DFT results

| Crystal | Space group | System | Functional | Remark | Result |
|---|---|---|---|---|---|
| amorphous GaZnO_x (Ga/Zn = 5/1) | - | O atom (bonded to 2 Ga and 1 Zn; to 3 Ga without the defect; 3.43 Å from the defect) at interstitial H (charge -1; as a hydroxyl; nearest metals Ga at 2.4 Å, Zn at 2.5 Å, Zn at 2.5 Å, Ga at 2.6 Å and Ga at 2.7 Å) | LAK on r²SCAN geometries | such values missed their lab check; a learned potential made the glass; metals trap two of the electrons; includes a lasting rearrangement of the glass; the sign means little, as η is near 1 | ¹⁷O quadrupolar coupling constant C_Q -2.69 MHz |
| the reaction MoCp(CO)2(NO)* + O* → Mo(cyclo[CCHCHCHCH])(CO)2(NO)* + OH* on Mo(110) precovered with 11.4 O per nm² | - | 1.75 nm² cell | harmonic transition-state theory on rev-vdW-DF2 | this method missed its lab check on clean surfaces' barriers; the layer rearranges into a higher form than its reference, and a lower one may exist; the layer rearranges into a lower form than its reference; the layer has a lower arrangement that the search missed; may be too fast, as any rise to the separated fragments isn't counted | log10(kf/s⁻¹) at 200 °C, per site at unit coverages -9.3; log10(kf/s⁻¹) at 300 °C, per site at unit coverages -5.4; log10(kf/s⁻¹) at 400 °C, per site at unit coverages -2.7 |
| InGaZnO4 | P2/m | Li on Zn's site next to Sn on In's site, with its cations ordered, on the In site with 6 O neighbours at a mean 2.19 Å, net spin 2 μB at charge +2 and 1 μB at charge +1 | HSE06 | the pair isn't bound at some charges; one charge would lose its carrier to a band | ΔQ (+2/+1) 2.73 amu^½ Å; maximum atomic displacement between charge states +2 and +1 0.15 Å |
| loss of one H atom from adsorbed BH₃ to the Ir(111) surface, leaving BH₂* and H*, at a chlorine precoverage of 7.8 atoms per nm² | - | 1.03 nm² cell | harmonic transition-state theory on optB88-vdW//rev-vdW-DF2 | the same calculation in rev-vdW-DF2 missed its lab check on clean surfaces' barriers; the layer rearranges into a higher form than its reference, and a lower one may exist; the search may have missed a lower arrangement of the layer; the saddle is mainly another motion than the bond's breaking; further bonds break past the saddle | log10 of the forward rate constant in s⁻¹ at 200 °C 11.5; log10 of the forward rate constant in s⁻¹ at 300 °C 11.9; log10 of the forward rate constant in s⁻¹ at 400 °C 12.1 |
| bare tetragonal SrTiO3(001), TiO2-ended | - | ordered monolayer of C6H6O (R-OH → RO* + H*, R = phenyl, H* on a surface anion), 4.95 molecules per nm², 3 per cell | r²SCAN+rVV10 on rev-vdW-DF2 geometries | this kind of calculation missed its lab check; such changes were mostly too negative | coating-induced vacuum level shift without band bending -0.34 eV |
| ScAl | Pm3̄m | Ar trapped at a vacancy of Sc, Ar next to 8 Al and 6 Sc, including the vacancy's formation, Ar taken from Ar gas, removed Sc referred to the pure element | r2SCAN | not checked against measurements | dissolution energy neglecting zero-point vibrations 5.02 eV; zero-point-corrected energy of solution ΔE_sol 5.05 eV |
| 4H-carborundum | - | As-H pair (As_Si–Hᵢ), on the quasi-cubic site of Si, net spin 1 μB at charge +1 and 0 μB at charge 0, in a metastable form at charge 0 | HISS | one charge is never the lowest (negative U); such values missed their lab check | emission FWHM at 0 K for electron capture in charge state +1 0.45 eV; photoluminescence linewidth at 0 K for recombination of a valence-band hole with the defect in charge state 0 0.45 eV |
| gas-phase dissociation Cu(nacnac)(PF3)⁻ → Cu(PF3) + nacnac⁻ | - | nacnac: N,N'-dimethyl-2,4-pentanediiminato | ωB97M-V//ωB97X-D3(BJ) | not checked against measurements | 0 K dissociation energy 2.77 eV |